Computed values

1. C at the Σ13 (510)[001] symmetric tilt grain boundary in bcc Mo, Mo-site substitution, d = 1.4 Å from the GB plane, GB area per solute 0.76 nm²: r2SCAN meta-GGA (remark: this method missed its lab check; the solute relaxes over 1 Å off that site) segregation energy from an interstitial site in bulk Mo (negative if bound) -0.74 eV